trigonal S6TiVZr in #156, on the lattice of ZrTiSnS6 by PBEsol → magnetic moment 0.11 μB per atom
Al5AgSe8 in F-43m by SCAN+rVV10 → hole mass (harmonic mean over directions) 0.759 m_e